With PBEsol, we obtain for the (100) surface of TiCoGe2 in P4/nmm (5.5 Å film) a surface energy per unit area of 2.0 J/m².
With PBEsol, we obtain for Ba3Zr2O7 (barium zirconium oxide) in I4/mmm (remark: doubtful) a hole conductivity effective mass (directional harmonic mean) of 1.433 m0.
Calculations on the (11-20) surface plane of La-Rh-Co compound La6RhCo2 in P-31m (13.9 Å slab) with PBEsol yield a density of states N(E) averaged over approximately EF ± 0.2 eV of 1.105 states/eV per atom.
With r2SCAN, we obtain for an O-for-N substitution (site 2 of 7) in Hf2Zr2Ti3N7 (hafnium zirconium titanium nitride) in R3m (4.76% O doping) a lattice parameter along the a axis of 3.132 Å, a length of lattice vector c of 53.72 Å, an average distance from the dopant site to its 6 nearest neighbors of 2.303 Å and a lattice volume change on a per-atom basis of 0.097 %.
Calculations on a Zr-for-Sc substitution in a sheet of ScOBr (1-in-8 replacement) with r2SCAN yield a substitution energy of 2.2 eV.
With PBEsol, we obtain for a Pb-for-Al substitution in Pd-Ag-Al compound Pd3Ag2Al in C2/m (1-in-6 replacement) a density of states N(E) averaged over approximately EF ± 0.4 eV of 0.276 states/eV per atom.
Calculations on the (100) surface plane of HfGe (hafnium germanide) in Cmcm (9.3 Å slab) with HSE06 yield a vacuum work function of 4.4 eV.
With PET-MAD-S 1.6 (machine-learned potential), we obtain for Nb3V in Fm-3m a VRH shear modulus G of 19.13 GPa, a VRH-averaged elastic modulus E of 54.65 GPa, a second-order elastic constant C11 of 170.1 GPa, a second-order elastic constant C12 of 105.0 GPa, a second-order elastic constant C44 of 13.20 GPa and a Poisson's ratio from the Hill-averaged bulk and shear moduli of 0.428.
With HSE06, we obtain for the (100) surface plane of V-Mn-Pd compound V2MnPd8 in C2/m (13.2 Å slab) a total magnetic moment per atom of 0.9 μB per atom.
Calculations on HoRh2B2C(100) in I4/mmm (3.7 Å slab) with PBEsol (remark: not the ground state) yield a total magnetic moment per atom of 0.6 μB per atom.
Calculations on the Ta-Ti-W-Mo compound Ta2TiW3Mo10 in Pmmm with MACE-MPA-0 (machine-learned potential) yield an enthalpy of formation of -0.1 eV atom⁻¹.
With HISS, we obtain for Mg6YAg4 in P-6m2 a density of states N(E) averaged over approximately EF ± 0.4 eV of 0.355 states/eV per atom.
With LDA (VWN), we obtain for a Se-for-S substitution (site 4 of 8) in Ta2WSnS8 (tantalum tungsten tin sulfide) in P1 (1-in-16 replacement) a density of states N(E) averaged over approximately EF ± 0.4 eV of 0.361 states/eV per atom.
Calculations on a neutral Al vacancy (site 4 of 5) in Mo-Ru-Co-Al compound MoRuCoAl9 in P1 (36-site supercell) with HSE06 yield a density of states N(E) averaged over approximately EF ± 0.4 eV of 0.156 states/eV per atom, a spin polarisation near the Fermi level of -3.88 %, a net μ_spin per cell of 5.29 μB and a largest local magnetic moment (spin contribution) of 1.736 μB.
With r2SCAN+rVV10, we obtain for a Cr-for-Zn substitution in trirutile ZnTa2O6 (1-in-4 replacement) a net μ_spin per cell of 3.927 μB and a largest local magnetic moment (spin contribution) of 2.937 μB.
Calculations on TaNb2WS8 (tantalum niobium tungsten sulfide) in P-6m2 with r2SCAN+SOC yield a density of states N(E) averaged over approximately EF ± 0.4 eV of 0.503 states/eV per atom.
With HSE06, we obtain for the (11-20) surface plane of Sc-Au-Cu-Ga compound Sc4Au2CuGa in R-3m (4.7 Å slab) a theoretical band-gap energy of 0.0 eV.
With AM05+U, we obtain for a neutral Na vacancy in post-perovskite NaZnF3 (30-site supercell) a largest local magnetic moment (spin contribution) of 0.064 μB.
Calculations on InAl4P3As2 in Imm2 with PBEsol yield an enthalpy of formation of -0.4 eV atom⁻¹.
With HSEsol, we obtain for the (001) surface of SrCuSn2 in Cmcm (6.8 Å film) (remark: doubtful: it includes the strain energy of another functional's geometry) a surface energy per unit area of 0.9 J/m².
Calculations on a neutral Ta vacancy in Hf2Ta2NbC5 (hafnium tantalum niobium carbide) in I4/mmm (50-site supercell) with MS-PBEl yield a density of states N(E) averaged over approximately EF ± 0.4 eV of 0.234 states/eV per atom.
Calculations on ordered W0.25Mo0.75Ru in P-6m2 with AM05 yield a density of states N(E) averaged over approximately EF ± 0.2 eV of 0.892 states/eV per atom.
Calculations on a neutral Cl vacancy (site 2 of 2) in CaInCl3 (calcium indium chloride) in Cmcm (30-site supercell) with r2SCAN+rVV10 yield an average displacement of first-nearest-neighbor atoms away from the defect site of 0.100 Å and a maximum atomic displacement in the host lattice of 0.577 Å.
Calculations on Sc2In2S (scandium indium sulfide) in R-3m with PBEsol yield a lowest optical phonon frequency at Γ (imaginary shown as negative) of 47.17 cm-1.
With r2SCAN+SOC, we obtain for the (001) surface plane of VW4Si10 (vanadium tungsten silicide) in Fmmm (11.3 Å slab) (remark: doubtful: it includes the strain energy of another functional's geometry) a surface energy per unit area of 2.4 J/m².
With r2SCAN, we obtain for the (11-20) surface of LaSnSbO6 in P312 (5.3 Å film) a surface energy per unit area of 1.3 J/m².
Calculations on Na4UO5 in I4/m with r2SCAN+rVV10 yield an enthalpy of formation of -2.6 eV atom⁻¹. Experiment gives it a formation enthalpy of -2457 kJ/mol (298.15 K, solution calorimetry).
With LDA, we obtain for a Si-for-C substitution (next to 3 Nb and 2 Ta) in ordered Ta0.5Nb0.5C in P-6m2 (1-in-16 replacement) (remark: doubtful: it includes the strain energy of another functional's geometry) a substitution energy of 3.2 eV.
With optB88-vdW, we obtain for Ti substituting for Ta in TaNb5As2P4 in P1 (1 in 4) (remark: doubtful: it includes the strain energy of another functional's geometry) a substitution energy of -0.3 eV.
Calculations on L10 PdHg with rSCAN yield a density of states N(E) averaged over approximately EF ± 0.4 eV of 0.280 states/eV per atom.
Calculations on a neutral Sb vacancy in Ba5SbP2 in Fmmm (vs. pure elements, 32 atoms/cell) with r2SCAN yield a formation energy of 3.9 eV.
With r2SCAN+D3(BJ), we obtain for a neutral C vacancy in ZrNb3CN3 in P3m1 (32-atom cell, from the pure elements) a formation energy of 1.7 eV.